Computed values

A free-standing 2D crystal of InSSbTe$_{2}$ was studied in DFT (PBEsol), where its lowest optical phonon frequency at Γ (imaginary shown as negative) equals 13.35 cm⁻¹.

Within DFT (PBEsol), orthorhombic AsBa$_{2}$O$_{6}$Ta [No. 25] is found to have a lowest optical phonon frequency at Γ (imaginary shown as negative) of -341.2 cm⁻¹.

Within PET-OMat-S (machine-learned potential), monoclinic As$_{4}$Cr$_{3}$Fe [No. 10] is found to have a lowest optical phonon frequency at Γ (imaginary shown as negative) of -100.2 cm⁻¹.

Within DFT (r2SCAN), a free-standing 2D crystal of Hf$_{2}$S$_{2}$Se$_{4}$Zr (+0.75% uniaxial strain in its plane, at right angles to a shortest lattice vector) is found to have a lowest optical phonon frequency at Γ (imaginary shown as negative) of 53.75 cm⁻¹.

tetragonal O$_{6}$PbSrZr$_{2}$ [No. 121] (+3% biaxial strain in the (001) plane, other dimensions held) was studied in DFT (PBEsol), where its lowest optical phonon frequency at Γ (imaginary shown as negative) equals -102.2 cm⁻¹.

Within DFT (PBE), orthorhombic MoNa$_{2}$O$_{4}$ [No. 63] is found to have a lowest optical phonon frequency at Γ (imaginary shown as negative) of 40.01 cm⁻¹.

Within PET-MAD-S 1.6 (machine-learned potential), tetragonal InMoS$_{8}$SnY [No. 119] is found to have a lowest optical phonon frequency at Γ (imaginary shown as negative) of -70.84 cm⁻¹.

Within Stillinger-Weber (force field), CdZnSe2 [P63mc] (+3% biaxial strain in the (0001) plane, other dimensions held) is found to have a lowest optical phonon frequency at Γ (imaginary shown as negative) of 44.53 cm⁻¹.

Within PBE+D3(BJ), hexagonal Se$_{2}$Ta [No. 194] (+0.75% biaxial strain in the (0001) plane) is found to have a lowest optical phonon frequency at Γ (imaginary shown as negative) of 18.54 cm⁻¹.

Within DFT (r2SCAN), tetragonal CuS [No. 131] is found to have a lowest optical phonon frequency at Γ (imaginary shown as negative) of 129.7 cm⁻¹.

Within DFT (PBEsol), orthorhombic Ca$_{2}$In$_{2}$O$_{5}$ [No. 46] is found to have a lowest optical phonon frequency at Γ (imaginary shown as negative) of 57.76 cm⁻¹.

hexagonal Pt$_{2}$Si$_{3}$ [No. 194] was studied in MACE-MPA-0 (machine-learned potential), where its lowest optical phonon frequency at Γ (imaginary shown as negative) equals 38.29 cm⁻¹.

tetragonal PdPt [No. 123] (on the lattice of NiPt) was studied in DFT (PBEsol), where its lowest optical phonon frequency at Γ (imaginary shown as negative) equals 218.1 cm⁻¹.

Within PET-OMat-S (machine-learned potential), TiPt3Al2 [P-3m1] is found to have a lowest optical phonon frequency at Γ (imaginary shown as negative) of 76.34 cm⁻¹.

Within DFT (PBE), hexagonal MgS [No. 186] is found to have a lowest optical phonon frequency at Γ (imaginary shown as negative) of 45.12 cm⁻¹.

Experiment gives unstrained O4SiZr (zircon) a refractive index of 1.923 (at 589 nm, 293 K, birefringent crystal). Experiment gives unstrained O4SiZr (zircon, I41/amd) an electronic permittivity of 3.84 (above 10^12 Hz). Within DFT (PBEsol), orthorhombic O$_{4}$SiZr [No. 18] (on the lattice of GeSiO4) is found to have a lowest optical phonon frequency at Γ (imaginary shown as negative) of -109.0 cm⁻¹, an ε$_{∞}$ (isotropic average) of 4.694 and a long-wavelength index of refraction (isotropic average) of 2.167.

Within DFT (r2SCAN), CuAu-ordered GaInSb$_{2}$ [No. 115] is found to have a lowest optical phonon frequency at Γ (imaginary shown as negative) of 36.31 cm⁻¹.

Cd2WC2 [Imm2] was studied in MACE-MPA-0 (machine-learned potential) (remark: doubtful: it relaxed to a cell whose proportions differ from the given one's by over 8%), where its lowest optical phonon frequency at Γ (imaginary shown as negative) equals 49.63 cm⁻¹.

Sn4S7Se [R3m] was studied in PET-OMat-S (machine-learned potential), where its lowest optical phonon frequency at Γ (imaginary shown as negative) equals 60.54 cm⁻¹.

Within PET-OMat-S (machine-learned potential), NbW [Cmmm] (at 9 GPa) is found to have a lowest optical phonon frequency at Γ (imaginary shown as negative) of 159.3 cm⁻¹.

InAl5Sb2As4 [Pmm2] was studied in SevenNet-l3i5 (machine-learned potential), where its lowest optical phonon frequency at Γ (imaginary shown as negative) equals 38.61 cm⁻¹.

Within MACE-MPA-0 (machine-learned potential), hexagonal BaGeO$_{3}$ [No. 186] is found to have a lowest optical phonon frequency at Γ (imaginary shown as negative) of 60.50 cm⁻¹.

cubic AsFeSi [No. 216] was studied in DFT (PBEsol), where its lowest optical phonon frequency at Γ (imaginary shown as negative) equals 229.9 cm⁻¹.

ThAu2Al2 [P4/nmm] was studied in DFT (r2SCAN), where its lowest optical phonon frequency at Γ (imaginary shown as negative) equals 60.23 cm⁻¹.